| Compound | Case | Method | Remark | Result |
|---|---|---|---|---|
| two-atom system of uncharged F and Rh in free space | lowest electronic state found, head-on collision, by centre-of-mass energy | scalar-relativistic MP2 | not checked against measurements | distance of closest approach at 1000 eV 0.4647 Å; distance of closest approach at 3000 eV 0.3035 Å |
| an isolated pair of neutral Mg and Ni atoms | lowest electronic state found, head-on collision, by centre-of-mass energy | scalar-relativistic CCSD(T) | not checked against measurements | distance of closest approach at 1 eV 1.823 Å; distance of closest approach at 3 eV 1.620 Å; distance of closest approach at 10 eV 1.352 Å; distance of closest approach at 100 eV 0.869 Å; distance of closest approach at 300 eV 0.648 Å; distance of closest approach at 1000 eV 0.4344 Å |
| an isolated pair of neutral N and Mg atoms | lowest electronic state found, head-on collision, by centre-of-mass energy | scalar-relativistic MP2 | not checked against measurements; less sure, as one determinant describes the pair poorly | distance of closest approach at 10 eV 1.229 Å |
| two-atom system of uncharged S and Cu in free space | lowest electronic state found, head-on collision, by centre-of-mass energy | scalar-relativistic MP2 | not checked against measurements | distance of closest approach at 1 eV 1.542 Å; distance of closest approach at 3 eV 1.475 Å; distance of closest approach at 10 eV 1.332 Å; distance of closest approach at 30 eV 1.134 Å; distance of closest approach at 100 eV 0.886 Å; distance of closest approach at 300 eV 0.687 Å |
| two-atom system of uncharged Co and Ni in free space | lowest electronic state found, head-on collision, by centre-of-mass energy | scalar-relativistic ωB97M-V | not checked against measurements | distance of closest approach at 1 eV 1.715 Å; distance of closest approach at 3 eV 1.588 Å; distance of closest approach at 10 eV 1.379 Å; distance of closest approach at 30 eV 1.167 Å; distance of closest approach at 100 eV 0.935 Å; distance of closest approach at 300 eV 0.722 Å |
| an isolated pair of neutral Te and La atoms | lowest electronic state found, head-on collision, by centre-of-mass energy | scalar-relativistic Hartree-Fock | not checked against measurements | distance of closest approach at 1000 eV 0.751 Å; distance of closest approach at 3000 eV 0.538 Å |
| two-atom system of uncharged H and Rb in free space | lowest electronic state found, head-on collision, by centre-of-mass energy | scalar-relativistic LDA | not checked against measurements | distance of closest approach at 1000 eV 0.175 Å; distance of closest approach at 3000 eV 0.0918 Å |
| an isolated pair of neutral Ge and Hg atoms | lowest electronic state found, head-on collision, by centre-of-mass energy | scalar-relativistic LDA | not checked against measurements | distance of closest approach at 1 eV 1.968 Å; distance of closest approach at 3 eV 1.846 Å; distance of closest approach at 10 eV 1.643 Å; distance of closest approach at 30 eV 1.419 Å; distance of closest approach at 100 eV 1.159 Å; distance of closest approach at 300 eV 0.924 Å |